Calculated properties

1. La3CoGa3Ge2(10-10) slab (P-62m), 6.2 Å thick: HSE calculated VBM–CBM gap 0.0 eV
2. Rb2NiSb2, (100) film, roughly 7 angstroms thick, using the ordered phase's crystallographic axes, outermost antimony atoms replaced by phosphorus: DFT-LDA E_vac − E_CBM 1.3 eV
3. AsSeCl (C2/m): rVV10 reciprocal of the direction-averaged inverse hole effective mass 0.669 m_e, VRH shear modulus G 11.66 GPa, Hill Young's modulus E_H 30.75 GPa, Hill-averaged Poisson ratio 0.318
4. CrPd5Au6(001) slab (Immm), 6.0 Å thick: GGA-PBEsol (remark: not the ground state) vacuum work function 5.3 eV